DFT results

r²SCAN+rVV10 run on LaCo2As3 (P21) (remark: the magnetic order is undecided) finished: net moment = 0.11 μB/atom
r²SCAN+rVV10 run on Sc2V3Sb4 (P-1) finished: net moment = 0.00 μB/atom
optB86b-vdW run on TiGeSb2S6 (P6322) finished: net moment = 0.00 μB/atom
r²SCAN run on AuTaO4 (Pmma) finished: net moment = 0.00 μB/atom
r²SCAN+rVV10 run on ZnMnCrTe3 (I4mm) finished: net moment = 0.00 μB/atom
r²SCAN+rVV10 run on La2Yb2Te5 (Pnma) (remark: the magnetic order is undecided) finished: net moment = 0.01 μB/atom
r²SCAN run on Ta2Co9Si (P-3m1) (remark: the magnetic order is undecided) finished: net moment = 0.60 μB/atom
r²SCAN+U run on Mg5CoFe12O24 (Imm2) finished: net moment = 0.00 μB/atom
r²SCAN+rVV10 run on Mg2WSe4 (P3m1) finished: net moment = 0.00 μB/atom
r²SCAN run on Y2IrGe (P21/m) finished: net moment = 0.00 μB/atom
r²SCAN run on Ta3Si (I-4) finished: net moment = 0.00 μB/atom
r²SCAN+U run on MgNiBO4 (Pnma) (remark: the magnetic order is undecided) finished: net moment = 0.14 μB/atom
r²SCAN run on eta-Ti4Cu2O (remark: the magnetic order is undecided) finished: net moment = 0.32 μB/atom
r²SCAN+U run on BeMnF6 (Imm2) finished: net moment = 0.00 μB/atom
r²SCAN+rVV10 run on AuGaSiO5 (Pmma) finished: net moment = 0.00 μB/atom
r²SCAN run on half-Heusler LiMgBi finished: net moment = 0.00 μB/atom